Simulation summary

According to r²SCANh, Lu2CdSnO6 (space group Pm, #6) has a calculated VBM–CBM gap of 2.98 eV.
According to r2SCAN, Na3Cu7S7 (space group R3m) has a calculated VBM–CBM gap of 0.00 eV.
At the HSE06 level, RbBrCl2 (space group P4/mmm, #123) shows a calculated VBM–CBM gap of 2.99 eV.
According to DD-r²SCANH with spin-orbit coupling, LiIn5Se8 (space group P-42m, #111) has a calculated VBM–CBM gap of 1.98 eV.
At the HSE06+D3 level, La2CdSe4 (space group I-42d) shows a calculated VBM–CBM gap of 2.05 eV.
At the r2SCAN level, YMn3NiB (space group P6/mmm, #191) shows a calculated VBM–CBM gap of 0.00 eV.
According to HSE06, NaCdSb (space group Pnma) has a calculated VBM–CBM gap of 0.63 eV.
At the HSE06 level, YPaO4 (space group R-3m, #166) shows a calculated VBM–CBM gap of 4.95 eV.